Simulation summary

Crystal & Symmetry & Case & Method & Remark & Classical (Franck-Condon) emission energy for radiative electron capture at charge +1 [eV] \\
\hline
monoclinic hafnia & P2$_{1}$/c, monoclinic & (Sr$_{\mathrm{Hf}}$–H$_{\mathrm{i}}$) defect complex, total magnetic moment 0 μB for q = +1 and 1 μB for q = 0 & r2SCAN & one charge is never the lowest (negative U); such energies were too low in their lab check & 0.64 \\